Calculated properties

r2SCAN+rVV10 run on Li4CaSb2 [R-3m] finished: magnetization M = 0.00 μB per atom
r2SCAN+rVV10 run on As2 Se6 Sn1 Tl2 [P-3] finished: magnetization M = 0.00 μB per atom